Simulation summary

Ca2NiZn2 in C2/m; r2SCAN; average Bader volume of Ca 15.6 Å3; average Bader volume of Ni 22.7 Å3; average Bader volume of Zn 27.1 Å3
NiCuZn4 in C2/m; r2SCAN; average Bader volume of Ni 12.6 Å3; average Bader volume of Cu 12.8 Å3; average Bader volume of Zn 12.6 Å3
Rb2Ce2MgSe6 in C2/m; r2SCAN+rVV10; average Bader volume of Rb 29.4 Å3; average Bader volume of Ce 19.4 Å3; average Bader volume of Mg 6.5 Å3; average Bader volume of Se 39.4 Å3
LiCoMnO4 in Imma, no. 74; r2SCAN+U; average Bader volume of Li 3.0 Å3; average Bader volume of Co 7.2 Å3; average Bader volume of Mn 6.6 Å3; average Bader volume of O 12.0 Å3
La4RhIrAu2 in P2/m, no. 10; r2SCAN; average Bader volume of La 22.8 Å3; average Bader volume of Rh 30.1 Å3; average Bader volume of Ir 31.9 Å3; average Bader volume of Au 34.7 Å3
Pd2InSn in Imma, no. 74; r2SCAN; average Bader volume of Pd 19.2 Å3; average Bader volume of In 17.4 Å3; average Bader volume of Sn 18.9 Å3
Sr2TiPt4Sn3 in P-4m2, no. 115; r2SCAN; average Bader volume of Sr 18.9 Å3; average Bader volume of Ti 12.8 Å3; average Bader volume of Pt 28.0 Å3; average Bader volume of Sn 21.0 Å3
Mn2Co2Ir2AlSi in P-4m2, no. 115; r2SCAN; average Bader volume of Mn 9.5 Å3; average Bader volume of Co 11.9 Å3; average Bader volume of Ir 21.1 Å3; average Bader volume of Al 4.9 Å3; average Bader volume of Si 10.2 Å3